ordered Sn$_{0.25}$Si$_{0.5}$Ge$_{0.25}$O$_2$ [No. 2] by rigid-ion Morse (force field) → polycrystalline transverse sound velocity 5.009 km/s, elastic Debye temperature θ$_D$ 786.3 K
(010)-oriented ordered WSi$_{1.5}$Ge$_{0.5}$ surface [No. 38], 6.9 Å thin film by DFT-PBEsol → surface formation energy 2.3 J/m2
ordered Cd$_{0.2}$Zn$_{0.8}$Se [No. 160], substitutional Sb on the Se site (site 3 of 5), dopant: Sb, 6.67% by DFT-PBEsol → lattice parameter along the a axis 4.056 Å, length of lattice vector c 50.20 Å, average distance from the dopant site to its 4 nearest neighbors 2.562 Å, change in average atomic volume 1.465 %
AlGaSe$_3$ [No. 9] by DFT-PBE → lattice parameter along the a axis 11.94 Å, lattice parameter b 6.835 Å, length of lattice vector c 7.467 Å, density 4.233 g cm⁻³, mean NN distance 2.396 Å, conventional unit-cell parameter β 120.8 °
rucklidgeite (Bi$_2$PbTe$_4$) by rev-vdW-DF2 → computed smallest valence-to-conduction band gap at the same k-point 0.447 eV
BiSbSeTe$_2$ [No. 6], 2D sheet, 2L by HSE06@PBE → computed smallest valence-to-conduction band gap at the same k-point 0.685 eV
(11$\bar{2}$0)-oriented MgNiO$_2$ surface [No. 166], 4.5 Å thin film by DFT-PBE → electron affinity 3.6 eV
CdZnGa4O8 [F-43m], Pb substituting for Ga, 1 in 8 by DFT-PBEsol → energy of substitution 3.7 eV
(110)-oriented Ag$_2$GeLi surface [No. 225], 9.1 Å thin film by DFT (LDA) (remark: doubtful: it includes the strain energy of another functional's geometry) → surface formation energy 0.9 J/m2
3R-TaS2 [R3m], sheet, 1 layer by PBE+D3(BJ) → energy of cleavage 0.5 J/m2
(100)-oriented TiW$_2$ surface [No. 69], 6.3 Å thin film by DFT-PBEsol → near-Fermi-level density of states (DOS, window half-width ≈ 0.2 eV) 1.307 states/eV per atom
(001)-oriented bcc molybdenum surface, 11.1 Å thin film by DFT (LDA) → near-Fermi-level density of states (DOS, window half-width ≈ 0.2 eV) 0.984 states/eV per atom
δ-molybdenum mononitride [No. 186], neutral vacancy on the N sublattice (site 2 of 2), in the nitrogen-rich limit, using a cell of 32 atoms by DFT-PBEsol → E$_f$ 2.0 eV
(110)-oriented B1 magnesium oxide surface, 13.5 Å thin film by PBEsol+D3(BJ) (remark: doubtful: it includes the strain energy of another functional's geometry) → surface formation energy 2.8 J/m2; vs experiment: MgO (Fm-3m): mean surface energy = 1.2 J/m² (298 K)
C$_2$Ni$_6$ScTe$_2$ [No. 6] by DFT-r2SCAN → near-Fermi-level density of states (DOS, window half-width ≈ 0.4 eV) 0.523 states/eV per atom
GaInPt [No. 216] by DFT-PBEsol → near-Fermi-level density of states (DOS, window half-width ≈ 0.4 eV) 0.454 states/eV per atom